First-principles data

According to r²SCAN+rVV10, the reaction Al-O + HBr → Al-Br + H-O of one molecule with one Al-O bond in Al2SiO5 with an amorphous structure (min. found across such bonds) (remark: this method missed its lab check on reaction energies; a learned potential made the glass; the search is unsure in glasses with a metal) has an energy of reaction from the separated gas molecule and glass, negative when energetically favored of -0.88 eV. According to optB88-vdW//rev-vdW-DF2, CH3OH* → CH2OH* + H* on Mo(110) precovered with 4.5 N(CH3)2/nm² (in-plane cell area 1.12 nm²) (remark: not checked against measurements; the layer rearranges into a higher form than its reference, and a lower one may exist) has a reaction energy for separately adsorbed reactants and products of -0.34 eV. At the rev-vdW-DF2 level, CHN(CH)CH2CHN* → CHN(CH)CHCHN* + H* on Co/Si-terminated CoSi2(110) (remark: not checked against measurements) shows a reaction energy for separately adsorbed reactants and products of 0.04 eV. According to r²SCAN+rVV10//rev-vdW-DF2, the reaction SiHCl2* → SiCl2* + H* on Mo/Si-terminated tetragonal MoSi2(110) (remark: not checked against measurements) has a reaction energy for separately adsorbed reactants and products of -0.07 eV. At the rev-vdW-DF2 level, Al(CH2CHCH2)(C2H5)* → Al(C2H5)* + CH2CHCH2* on Al-terminated Ni2Al3(10-11) (remark: this method puts whole depositions too far uphill) shows a reaction energy for separately adsorbed reactants and products of -0.53 eV. At the rev-vdW-DF2 level, the surface reaction Al(CH3)3F* + ZrF3* → Al(CH3)2F* + Zr(CH3)F3* on Al-terminated D0_23-ZrAl3(110) (remark: this method puts whole depositions too far uphill) shows a reaction energy for separately adsorbed reactants and products of -1.09 eV. According to HSE06-D3(BJ)//r²SCAN+rVV10, the ligand transfer F* + Hacac → acac* + HF, which hands acac to a top Ga atom (originally bonded to 3 N and 3 F) on GaN(0001), with three F for every four top Ga atoms (1.40 nm² cell) (remark: not checked against measurements; other bonds change too; the polar slab has an unscreened field) has a ΔE from the most strongly bound state found to the isolated products of 1.54 eV. According to r²SCAN+rVV10//rev-vdW-DF2, CH3CH2OH* → CH2CH2OH* + H* on Ru(0001) precovered with 2.0 CH2CHCHCH2/nm² (in-plane cell area 1.02 nm²) (remark: not checked against measurements) has a reaction energy for separately adsorbed reactants and products of -0.25 eV. According to RPBE//rev-vdW-DF2, the reaction SiHCl3* → SiHCl2* + Cl* on Co/Si-terminated CoSi(100) precovered with 2.6 acac per nm² (1.56 nm² cell, acac: acetylacetonate) (remark: not checked against measurements) has a reaction energy for separately adsorbed reactants and products of -0.12 eV. At the optB88-vdW//rev-vdW-DF2 level, the reaction Hf(NH)F4* → HfF4* + NH* on Hf/N-terminated HfN(100) (remark: this method puts whole depositions too far uphill) shows a reaction energy for separately adsorbed reactants and products of 1.92 eV. At the r²SCAN+rVV10//rev-vdW-DF2 level, the reaction Ta(NH2)Cp(CO)3* → Ta(NH2)Cp(CO)2* + CO* on N-terminated ε-TaN(10-11) (remark: this method puts whole depositions too far uphill) shows a reaction energy for separately adsorbed reactants and products of -1.40 eV. At the optB88-vdW//rev-vdW-DF2 level, the decomposition of surface-bound CHCHCCH to surface-bound CHCCHC and hydrogen adatom on Ir(100) (remark: not checked against measurements) shows a reaction energy for separately adsorbed reactants and products of 0.24 eV.